Within DFT (PBEsol), SnZn₃Se₂Te₂ (#38) is found to have a mean electron effective mass of 0.34 m_e.
Ga₂Al₂N₃P (#35) was studied in r2SCAN meta-GGA, where its mean electron effective mass equals 0.25 m_e.
ordered LiMgSb₀.₅P₀.₅ (#99) was studied in SCAN (remark: doubtful), where its mean electron effective mass equals 0.43 m_e.
Sr2Lu2Cu2SeS5 (Cm) was studied in DFT (PBEsol), where its mean electron effective mass equals 0.59 m_e.
Within r²SCAN+D3(BJ), ordered Sr₂TeBr₁.₅Cl₀.₅ (#8) (remark: doubtful) is found to have a mean electron effective mass of 0.49 m_e.
Al₂Sn₃SiO₁₁ (#1) was studied in rVV10, where its mean electron effective mass equals 0.36 m_e.
ordered Cd₀.₂₅Zn₀.₇₅Se₀.₇₅Te₀.₂₅ (#25) was studied in revTPSS, where its mean electron effective mass equals 0.09 m_e.
Within DFT (PBEsol), Ba₃HfTi₂O₉ (#164) is found to have a mean electron effective mass of 0.62 m_e.
Within HSE06 hybrid DFT, MgZn3Se4 (Pm) is found to have a mean electron effective mass of 0.15 m_e.
Within MGGAC, Be₂SnZn₂Se₅ (#44) is found to have a mean electron effective mass of 0.52 m_e.
Cd2HgZnSe4 (P3m1) was studied in r2SCAN meta-GGA, where its mean electron effective mass equals 0.06 m_e.
ordered Mg₀.₄Hg₀.₂Zn₀.₄Te (#160) was studied in WC, where its mean electron effective mass equals 0.06 m_e.
BaMgS₂O₈ (#148) was studied in r2SCAN meta-GGA, where its mean electron effective mass equals 0.49 m_e.
LiSrAs (#187) was studied in DFT (PBEsol), where its mean electron effective mass equals 0.79 m_e.
Within DFT (PBEsol), SrCaS2 (R-3m) is found to have a mean electron effective mass of 0.40 m_e.
TaBiV₂O₁₀ (#38) was studied in LDA+U, where its mean electron effective mass equals 1.59 m_e.
ordered Rb₁.₂₅Na₀.₇₅S (#6) was studied in DFT (PBEsol), where its mean electron effective mass equals 0.31 m_e.
SbAs₃S₂Se₄ (#8) was studied in r²SCAN+D3(BJ), where its mean electron effective mass equals 0.31 m_e.
Ag₂ZnSnS₃Te (#8) was studied in HSE06 hybrid DFT, where its mean electron effective mass equals 0.15 m_e.
Al₂S₂Te (#109) was studied in HSE06 hybrid DFT, where its mean electron effective mass equals 0.50 m_e.
Sr₂AgO₂Cl (#166) was studied in EV93, where its mean electron effective mass equals 0.81 m_e.
NaCdPSe₄ (#82) was studied in mBJ, where its mean electron effective mass equals 2.48 m_e.
RbSnSb (#160) was studied in HSE06 hybrid DFT, where its mean electron effective mass equals 0.08 m_e.
Within WC, MgZnGeSe₂S₂ (#5) is found to have a mean electron effective mass of 0.20 m_e.